Computed values

formula & symmetry & system & functional & remark & result \\
\hline
NiAs-type ScTe & P63/mmc & +1% biaxial strain in the (0001) plane & DFT (PBE) & doubtful & average band velocity magnitude at EF 3.397 10⁵ m/s \\
Hf2GaAl & Cmmm, #65 & +1% biaxial strain in the (010) plane & DFT (PBE) & doubtful & average band velocity magnitude at EF 4.382 10⁵ m/s \\
In3Sn & C2/m & - & DFT (PBE) & - & average band velocity magnitude at EF 10.40 10⁵ m/s \\
L12 AuCu3 & Pm-3m, #221 & on the lattice of PdCu3 & DFT (PBE) & doubtful & average band velocity magnitude at EF 8.383 10⁵ m/s \\
PtAu & P-6m2, #187 & +2.25% biaxial strain in the (0001) plane & DFT (PBEsol) & - & average band velocity magnitude at EF 6.233 10⁵ m/s; half-trace of the in-plane stress tensor (compression negative) 7.158 GPa \\
HfMoN2 & P-3m1, #164 & - & r2SCAN meta-GGA & doubtful & average band velocity magnitude at EF 3.572 10⁵ m/s \\
PtCu3 & Pm-3m, #221 & - & MS2 & doubtful & average band velocity magnitude at EF 4.777 10⁵ m/s \\
L12 Ni3Ge & - & - & DFT (PBE) & - & average band velocity magnitude at EF 1.592 10⁵ m/s; Drude plasma energy ħω_p averaged over directions 1.711 eV; ρ × λ (directional average) 26.52 10⁻¹⁶ Ω m² \\
SiPd & P63/mmc, #194 & - & revPBE & doubtful & average band velocity magnitude at EF 7.375 10⁵ m/s \\
ZrSe2 & Fm-3m & - & LDA (VWN) & - & average band velocity magnitude at EF 3.363 10⁵ m/s \\
CoNiGeSi & Pmm2, #25 & -3% biaxial strain in the (100) plane, other dimensions held & r2SCAN meta-GGA & - & average band velocity magnitude at EF 3.377 10⁵ m/s; half-trace of the in-plane stress tensor (compression negative) -15.53 GPa \\
TaVC2 & P-6m2, #187 & - & DFT (PBE) & doubtful & average band velocity magnitude at EF 3.618 10⁵ m/s \\
2H-elemental silver & - & - & DFT-LDA & doubtful & average band velocity magnitude at EF 13.52 10⁵ m/s \\
PbZrCSe & R3m, #160 & - & DFT-LDA & - & average band velocity magnitude at EF 2.559 10⁵ m/s \\
Sn2CGe & R3m, #160 & - & DFT (PBE) & doubtful & average band velocity magnitude at EF 4.554 10⁵ m/s \\
LiIn2Sn & Fm-3m, #225 & - & r2SCAN meta-GGA & doubtful & average band velocity magnitude at EF 7.157 10⁵ m/s \\